{"formula": "Ag5Au2Al", "sg": "Pbam", "xc": "r²SCAN", "intraband plasma frequency [eV]": 6.78, "root-mean-square Fermi velocity [×10⁵ m/s]": 11.2, "bulk resistivity × electron mean free path [×10⁻¹⁶ Ω m²]": 12.5, "minimum plasma frequency [eV]": 6.29, "max. plasma freq. [eV]": 7.35, "resistivity–mean free path product along the best axis [×10⁻¹⁶ Ω m²]": 10.7}
{"formula": "FeIr5Al4", "sg": "P4/mmm", "xc": "r²SCAN", "intraband plasma frequency [eV]": 3.77, "root-mean-square Fermi velocity [×10⁵ m/s]": 6.13, "bulk resistivity × electron mean free path [×10⁻¹⁶ Ω m²]": 25.7, "minimum plasma frequency [eV]": 2.83, "max. plasma freq. [eV]": 4.16, "resistivity–mean free path product along the best axis [×10⁻¹⁶ Ω m²]": 20.2}